Task: estimate the r²SCAN result for ScAl2N3 (I-4m2) (-2.25% uniaxial strain along [100], other dimensions held).
Answer: computed VBM–CBM gap 2.79 eV

Q: What does PBEsol+SOC give for ZrTiVS6 (P3m1)?
A: The computed VBM–CBM gap is 0.00 eV.

Q: What does r2SCAN+SOC give for Rb₂LiIrBr₆ (No. 164) (biaxially strained by -2.4% in the (11-20) plane)?
A: The computed VBM–CBM gap is 1.77 eV.

Task: estimate the GW (G0W0 from PBEsol) result for CsCdTlF₄ (No. 107) (at the lattice parameters of CsMgTlF₄).
Answer: computed VBM–CBM gap 5.48 eV

Q: What does HSE06 give for Bi₄PdRh (No. 10)?
A: The computed VBM–CBM gap is 0.00 eV.

Task: estimate the TM result for Cd2HfSnO6 (R3) (+1.5% biaxial strain in the (0001) plane).
Answer: computed VBM–CBM gap 1.87 eV

Task: estimate the LDA result for YCo2Ge2 (I4/mmm) (-3% biaxial strain in the (001) plane).
Answer: computed VBM–CBM gap 0.00 eV

Q: What does HSE06 give for SrGeTeO6 (P312)?
A: The computed VBM–CBM gap is 5.13 eV.